Simulation summary

At the HSE06 hybrid DFT level, TiHfO4 (I41/a, tetragonal) (in the unit cell of TiGeO4) shows an avg. NN distance r_NN of 1.836 Å and a ⟨d⟩ from the Hf site to its 4 NNs of 2.047 Å.